Calculated properties

compound & space group & functional & result & measured \\
\hline
KNaS$_2$O$_7$ & P$\bar{1}$ & r2SCAN meta-GGA & calculated density 2.59 g/cm^3; ΔE vs. competing phases -5 meV atom⁻¹; cohesive energy E$_c$ 4.30 eV per atom & - \\
CsDyW2O8 & C2/c & r²SCAN+rVV10 & calculated density 8.10 g/cm^3; ΔE vs. competing phases -20 meV atom⁻¹ & - \\
Bi$_2$TeBr & R$\bar{3}$m & r²SCAN+rVV10 & calculated density 7.26 g/cm^3; ΔE vs. competing phases 22 meV atom⁻¹; cohesive energy E$_c$ 2.66 eV per atom; density of states at the Fermi level 0.03 per eV per atom & - \\
Bi$_2$In$_4$O$_9$ & Pbam & r2SCAN meta-GGA & calculated density 7.29 g/cm^3; ΔE vs. competing phases 68 meV atom⁻¹; cohesive energy E$_c$ 4.24 eV per atom & - \\
2H-CuScO$_2$ & P6$_3$/mmc & GGA-PBEsol & calculated density 4.65 g/cm^3 & - \\
CrTiBr$_6$ & P$\bar{3}$1c & r²SCAN+rVV10 & calculated density 4.36 g/cm^3; ΔE vs. competing phases 5 meV atom⁻¹; cohesive energy E$_c$ 3.45 eV per atom & - \\
Fe$_2$S$_3$ & Cc & r²SCAN+rVV10 & calculated density 3.33 g/cm^3; cohesive energy E$_c$ 4.26 eV per atom & Fe2S3 (phase not stated): density 4.3 g/cm³ (293 K) \\
MgCd$_2$Se$_3$ & Cmc2$_1$ & r2SCAN meta-GGA & calculated density 4.81 g/cm^3; ΔE vs. competing phases 1 meV atom⁻¹; cohesive energy E$_c$ 2.91 eV per atom & - \\
In$_2$GeSe$_4$ & C2/m & r²SCAN+rVV10 & calculated density 5.89 g/cm^3; ΔE vs. competing phases 64 meV atom⁻¹; cohesive energy E$_c$ 3.38 eV per atom & - \\
Mn2ZnN & Cmcm & r2SCAN meta-GGA & calculated density 6.67 g/cm^3; ΔE vs. competing phases 16 meV atom⁻¹; cohesive energy E$_c$ 3.57 eV per atom; density of states at the Fermi level 0.22 per eV per atom & - \\
Mn$_4$Rh$_3$Ga$_2$ & P$\bar{1}$ & r2SCAN meta-GGA & calculated density 8.80 g/cm^3; ΔE vs. competing phases 20 meV atom⁻¹; cohesive energy E$_c$ 4.37 eV per atom; density of states at the Fermi level 0.40 per eV per atom & - \\
Nb$_3$W$_2$Mo$_4$ & P$\bar{3}$m1 & r2SCAN meta-GGA & calculated density 11.63 g/cm^3; ΔE vs. competing phases 9 meV atom⁻¹; cohesive energy E$_c$ 6.52 eV per atom; density of states at the Fermi level 0.45 per eV per atom & - \\